Computed values

Al3B5As8 [Pm] / r²SCAN / ΔEf: 0.1 eV atom⁻¹
Ni2Hg3P10 [R3m] / GGA-PBE / ΔEf: 0.0 eV atom⁻¹
SrHfS₆, free-standing 2D crystal / r²SCAN (remark: doubtful: it includes the strain energy of another functional's geometry) / ΔEf: -0.9 eV atom⁻¹
CuMn4FeS8 [F-43m] / LDA (remark: doubtful: it includes the strain energy of another functional's geometry) / ΔEf: -0.8 eV atom⁻¹